DFT results

rhombohedral CaZnCdTeO6 [#146]; DFT-PBEsol; ΔHf: -1.65 eV per atom
orthorhombic Ga2HfO5 [#63]; DFT-r2SCAN; median optical transition energy E_med: 10.12 eV
tetragonal Ta4OsFe3 [#123]; mBEEF; N(E) within ~0.2 eV of EF: 0.574 states/eV per atom; spin polarisation of the electronic states near the Fermi level: 52.11 %; largest atomic spin magnetic moment: 1.883 μB
trigonal Hg2Mg6S7Se [#156], in the Hg2Cd6S7Se lattice; DFT-r2SCAN; reciprocal of the direction-averaged inverse hole effective mass: 0.535 m_e
cubic Ca3RhO6 [#225]; DFT-r2SCAN; crystal density: 3.983 g/cm³; mean nearest-neighbour distance: 2.113 Å; lattice parameter a: 8.104 Å; average of the 6 shortest interatomic distances from the Rh site: 1.889 Å
monoclinic Cs2BaSn2Te4 [#12]; TPSS; theoretical band gap Eg: 0.75 eV
NiZnGe6N6 [Fm-3m]; PET-OMat-S (machine-learned potential) (remark: without LO-TO splitting); maximum zone-center phonon frequency (no LO-TO splitting): 997 1/cm
triclinic C7H8O2Te [#2]; r2SCAN+D3(BJ); theoretical band gap Eg: 2.21 eV